Computed values

(311) Ba2CdTaO6 surface (Fm-3m, #225) by r2SCAN (remark: perhaps lowered by a distortion) -> surface energy per unit area 0.9 J/m²
ScGa (Pm-3m, #221) by r2SCAN+rVV10 -> G-modulus 37 GPa, modulus of elasticity 97 GPa
K2GeH3 (P3m1, #156) by r2SCAN, for the best-conducting or the mean polarisation -> interband onset energy (interband ε₂ = 1, best-conducting or average polarisation) 0.65 eV, lowest plasmon energy for the most conductive or the average polarisation 1.70 eV
BeGa2O4 (I-4) by r2SCAN -> average volume per atom 11 Å³/atom
Zn3(PO4)2 (R-3m, #166) by PBEsol -> net magnetic moment μ 0.0 Bohr magnetons per atom
orthorhombic GdMn2O5 by HSE06 -> computed smallest direct gap 3.09 eV, computed electronic band gap E_g with SOC included 3.04 eV
Fe2Co7Al2B8 (Immm) by a learned potential, quasi-harmonic to first order, on a structure that the potential relaxed and DFT didn't -> α_c (300 K, MLIP) 5.3 ppm/K
ZrAl8C7 (R-3m, #166) by HSE06 -> computed smallest direct gap 1.16 eV, ρ_calc 3.50 g/cc, E_hull (compound itself excluded from the hull) 13 meV per atom
Nb3MoO8 (Cm, #8) by r2SCAN+U -> ρ_calc 5.01 g/cc, E_hull (compound itself excluded from the hull) 109 meV per atom
Cu5O2(AsO4)2 (P-1, #2) by HSE06, on the structure from r2SCAN+U -> clamped-ion dielectric permittivity ε(∞) 3.91
(10-12) ZnTi3N2 surface (P63/mmc, #194) by r2SCAN -> surface energy per unit area 2.0 J/m²
AlAsTe (Pnma, #62) by r2SCAN+rVV10 -> computed smallest direct gap 0.79 eV